First-principles data

Task: estimate the r2SCAN meta-GGA result for A15 AuZr3(310).
Answer: work function φ 3.61 eV

Task: estimate the r2SCAN meta-GGA result for the (221) surface of Mn2Pd5Zn (Cmmm).
Answer: work function φ 4.60 eV

Task: estimate the r2SCAN meta-GGA result for the (112) surface of ScNiIrSi3 (I4/mmm) (no spin).
Answer: work function φ 4.17 eV

Q: What does r2SCAN meta-GGA give for ReTiW2(112) (Immm)?
A: The work function φ is 4.76 eV.

Q: What does r2SCAN meta-GGA give for HgSY3(203) (Pnma)?
A: The work function φ is 3.23 eV.

Q: What does r2SCAN meta-GGA give for the (102) surface of Ti5GeSi2 (I4/mcm)?
A: The work function φ is 3.98 eV.

Q: What does r2SCAN meta-GGA give for PaPb3(111) (Pm-3m)?
A: The work function φ is 3.79 eV.

Task: estimate the r2SCAN meta-GGA result for B2GdRu3(20-21) (P6/mmm).
Answer: work function φ 3.84 eV

Q: What does r2SCAN+rVV10 give for GeMn2Pt5(041) (Pbam)?
A: The work function φ is 5.06 eV.

Q: What does r2SCAN meta-GGA give for the (301) surface of Ag6ZnIn2 (P42/mnm)?
A: The work function φ is 4.45 eV.

Q: What does r2SCAN+rVV10 give for LuN2W(112) (Pnma)?
A: The work function φ is 4.20 eV.

Q: What does r2SCAN+rVV10 give for Bi3SiTh4(121) (P2/c)?
A: The work function φ is 3.54 eV.